{"formula": "Mn3Ag5", "sg": "P2/m, monoclinic", "xc": "BEEF-vdW", "calculated E_gap [eV]": 0.0}